First-principles data

- AgGa6 (P4/mmm, tetragonal): r2SCAN bare Drude plasma energy 8.46 eV, smallest eigenvalue of the unscreened plasma frequency tensor 7.57 eV, lowest-energy plasmon 13.57 eV, plasmonic figure of merit −ε′/ε″ at 633 nm 0.88, opaque-surface solar absorptance α_sol 18 %, luminous transmittance T_lum for a 10 nm thin film 8 %
- Nb6CrRu (I4/mmm, tetragonal): r2SCAN ε1 at 633 nm -5.5, optical dielectric constant (imaginary part, 633 nm) 30
- LiPb2SbS4 (Imma, orthorhombic): r2SCAN average partial charge on lithium by Bader partitioning 0.91 e, average partial charge on lead by Bader partitioning 1.04 e, average partial charge on antimony by Bader partitioning 1.26 e, average partial charge on sulfur by Bader partitioning -1.06 e
- TiVO4 (Cmmm, orthorhombic): HSE06 theoretical direct gap Eg^dir 2.63 eV
- ZnGa2Al9 (P4/mmm, tetragonal): r2SCAN maximum ρλ over the transport axes 6.73 ×10⁻¹⁶ Ω m²
- MgPuI6 (P-31m, trigonal): r2SCAN+rVV10 heat of formation -1.1 eV atom⁻¹
- Ag3MnI2F6 (C2/m, monoclinic): r2SCAN+U local magnetic moment on Mn 2.53 μB, local magnetic moment on I -0.06 μB
- LaRuGe2 (Pnma, orthorhombic): r2SCAN σ_abs/V for a small spherical nanoparticle in water at λ = 400–700 nm 16 μm²/μm³, σ_abs/V for a small spherical nanoparticle in water at λ = 700–1350 nm 5.3 μm²/μm³